First-principles data

Compound  Space group  System  Theory  Density of electronic states g(E) within roughly 0.2 eV on either side of the Fermi level [states/eV per atom]
GaZn2  I4/mmm, tetragonal  on the lattice of GaAl2  PBE  0.318